low-density a-InGaZnO₄ model with ρ = 5.24 g·cm⁻³, Zn atom (bonded to 3 O and 1 H; to 4 O without the defect; 1.82 Å from the defect) at an O vacancy holding one H (charge -1; as H on metal; the missing O was bonded to 2 In, 1 Ga and 1 Zn; nearest metals Zn at 1.8 Å, Ga at 1.9 Å, In at 2.0 Å, In at 2.6 Å and In at 3.8 Å)
functional: DFT-r2SCAN
remark: such values missed their lab check; a learned potential made the glass; it may ionize in a larger cell; metals trap two of the electrons, and in HSE06 such forms are almost never as stable as charge +1
quadrupole coupling C_Q of ⁶⁷Zn: 28.2 MHz
field-gradient asymmetry η: 0.09